1. tetragonal GaIn4Sb5 (space group I-4): SevenNet-l3i5+D3(BJ) (machine-learned potential) elastic stiffness constant C44 16.00 GPa, Poisson's ratio (Hill) 0.361, empirical Vickers hardness estimate 1.933 GPa, longitudinal sound velocity v_l (polycrystalline) 3.242 km/s, transverse sound velocity v_t of the polycrystalline aggregate 1.510 km/s, θ_D^el 156.8 K
2. trigonal Al3InPAs3 (space group P3m1): PET-MAD-S 1.6 (machine-learned potential) elastic stiffness constant C44 29.66 GPa, Poisson's ratio (Hill) 0.272, empirical Vickers hardness estimate 5.492 GPa, longitudinal sound velocity v_l (polycrystalline) 5.413 km/s, transverse sound velocity v_t of the polycrystalline aggregate 3.027 km/s, θ_D^el 349.7 K